| formula | system | method | force on the AlF group directed back towards the surface at 16.58 fs [eV/Å] | force on the AlF group directed back towards the surface at 35.56 fs [eV/Å] | force on the AlF group directed back towards the surface at 58.45 fs [eV/Å] | force on the AlF group directed back towards the surface at 84.6 fs [eV/Å] | force on the AlF group directed back towards the surface at 120.56 fs [eV/Å] | force on the AlF group directed back towards the surface at 166.33 fs [eV/Å] |
|---|---|---|---|---|---|---|---|---|
| initially clean Al(110) surface with F at a coverage of 2.2 × 10¹⁴ cm⁻² | recoil ejection of AlF from the surface, single 2.483 eV recoil event, entire AlF fragment knocked perpendicularly away from the surface, initially held by 7 Al–Al bonds with its Al atom 1.67 Å lower than the highest atom, lateral cell area 0.90 nm², 0 K | r2SCAN molecular dynamics | 1.15 | 1.22 | 0.92 | 0.58 | 0.36 | 0.16 |